Simulation summary

| formula | space group | system | method | result |
|---|---|---|---|---|
| AuCd3 | Pm-3m | (001)-plane biaxial strain: +1.6% | DFT-PBEsol | DOS within ~0.2 eV of E_F 0.292 states/eV per atom; strain energy per atom 0.492 meV/atom; mean in-plane stress (negative in compression) 0.633 GPa |
| Sn5Si2C | P3m1 | - | SCAN | DOS within ~0.2 eV of E_F 0.294 states/eV per atom |
| MnZnTe2 | R-3m | - | DFT-PBE | DOS within ~0.2 eV of E_F 0.496 states/eV per atom; average Fermi velocity 4.982 10⁵ m/s; spin polarization near the Fermi level -0.69 %; largest local magnetic moment (spin contribution) 3.690 μ_B |
| RhHgPb4 | I422 | [100] axis strained uniaxially by +0.75% | DFT-r2SCAN | DOS within ~0.2 eV of E_F 0.555 states/eV per atom; strain energy per atom 0.166 meV/atom; uniaxial stress (+ tensile, − compressive) 0.303 GPa |